Au in Fm-3m, (311) surface, 11.1 Å film / r²SCAN+D4 (remark: doubtful: it includes the strain energy of another functional's geometry) / surface energy 1.29 J m-2; vs experiment: Au (Fm-3m): mean surface energy 1.39 J/m² (at melting point)
tetragonal Bi$_2$Ru$_2$O$_7$ in I4$_1$/amd, neutral bismuth on the ruthenium site, 44-atom cell, chemical potentials of the pure elements / DFT-PBE (remark: doubtful: it includes the strain energy of another functional's geometry) / E$_f$ 2.10 eV
monoclinic W$_3$MoS$_4$Te$_4$ in Pm, sulfur-site phosphorus (site 2 of 4), 1-in-8 replacement / DFT-r2SCAN / DOS near E$_F$ (about ±0.4 eV) 0.235 states/eV per atom
trigonal Al$_5$GaN$_6$ in P31m / DFT-PBEsol / effective mass of electrons 0.29 m0
trigonal Ga$_2$AlP$_2$As in P3m1, neutral vacancy on the arsenic sublattice, 24-atom supercell / DFT-PBEsol (remark: doubtful: the moment doesn't fit the electron count, so bands are partly filled on this k-mesh) / total magnetic moment per cell 0.776 Bohr magnetons / largest on-site spin moment 0.098 Bohr magnetons
cubic LuIn$_3$(111) surface in Pm$\bar{3}$m, 10.3 Å thick / DFT (LDA) (remark: doubtful) / DOS near E$_F$ (about ±0.2 eV) 0.483 states/eV per atom
D022 VAl$_3$(100) surface, 3.8 Å thick / DFT-PBE / surface energy 1.91 J m-2
trigonal InGaNSb(11$\bar{2}$0) surface in P3m1, 3.9 Å thick / DFT-PBEsol / CBM depth below vacuum 3.59 eV
monoclinic RuIr$_5$(010) surface in C2/m, 16.2 Å thick / DFT-r2SCAN / DOS near E$_F$ (about ±0.2 eV) 0.985 states/eV per atom
CsKBr2 in R-3m / DFT-PBE / formation energy per atom -1.86 eV per atom
monoclinic Hf$_2$TiS$_6$ in C2/m / r²SCAN+D3(BJ) / unit-cell parameter a 13.14 angstrom / length of lattice vector b 3.557 angstrom / lattice parameter c 8.451 angstrom / calculated density 5.209 g cm⁻³ / average nearest-neighbour interatomic distance 2.473 angstrom / ∠(a, c) of the conventional cell 105.4 deg
Zn3S2Se in P3m1 / GLLB-SC / computed energy gap 2.82 eV